DFT results

1. orthorhombic HfO2 [Pca2_1, no. 29], Sc dopant on a Hf site next to a Zr dopant on a Hf site, charge 0, spin 1/2, about C1 symmetry, nucleus: Hf with 7 O at 2.03 to 2.24 Å, 2.24 Å from the atom with the most spin: PBEsol on HSE06 geometries (remark: the electron may be partly the host's own; the isotropic part lacks core polarization) Hf-177 isotropic HFCC -11.7 MHz, ¹⁷⁷Hf anisotropic hyperfine parameter b (A∥ = a + 2b) 0.01 MHz